DFT results

We ran PBEsol on Sn substituting for Ga in GaAlO3 (R-3) (1 in 8) and found that its substitution energy is 3.2 eV.

We ran r2SCAN+rVV10 on Pt substituting for Co in TaCo2 (Fd-3m) (1 in 16) (remark: doubtful: it includes the strain energy of another functional's geometry) and found that its substitution energy is -0.4 eV.